## [Ba(NH3)(H2O)8]²⁺ dissolved in water, capped square antiprismatic, singlet
B3LYP-D4/C-PCM with no outer waters results
bond length from Ba to ammonia: 2.914 Å
shortest bond length from Ba to water: 2.824 Å
longest bond length from Ba to water: 2.915 Å